{"formula": "Fe2Rh5Cu", "sg": "I4/mmm", "xc": "r2SCAN", "colour CIELAB (L*)": 88, "colour CIELAB (a*)": -1, "colour CIELAB (b*)": 2, "colour CIELAB (C*)": 2}
{"formula": "Mg2Au4ZnGe", "sg": "R-3m", "xc": "r2SCAN", "mean Bader basin volume (Mg) [Å³]": 5.6, "mean Bader basin volume (Au) [Å³]": 24.1, "mean Bader basin volume (Zn) [Å³]": 12.2, "mean Bader basin volume (Ge) [Å³]": 17.2}
{"formula": "Mg3In3Sn", "sg": "P6_3/m", "xc": "r2SCAN", "states at the Fermi level per eV per atom of its element (In 5s)": 0.14, "states at the Fermi level per eV per atom of its element (In 5p)": 0.43, "states at the Fermi level per eV per atom of its element (Sn 5s)": 0.10, "states at the Fermi level per eV per atom of its element (Sn 5p)": 0.47}
{"formula": "Zr4AsTe5", "sg": "C2/m", "xc": "r2SCAN+rVV10", "elastic constant (C44) [GPa]": 45.4, "elastic constant (C55) [GPa]": 31.0, "elastic constant (C66) [GPa]": 32.9, "elastic constant (C15) [GPa]": 7.4, "elastic constant (C25) [GPa]": -7.6, "elastic constant (C35) [GPa]": -7.4}